Calculated properties

Formula	Space group	Method	Ba NQCC (absolute value) [MHz]	Maximum barium nuclear quadrupole resonance (NQR) frequency [MHz]	Chromium electric field gradient (Vzz) [×10²¹ V/m²]	ηQ(Cr)	Cr NQCC (absolute value) [MHz]	Maximum chromium nuclear quadrupole resonance (NQR) frequency [MHz]
RbBa2Cr2Cl11	I4/mmm	r2SCAN+U+rVV10	16.7	8.36	1.63	0.00	5.90	2.95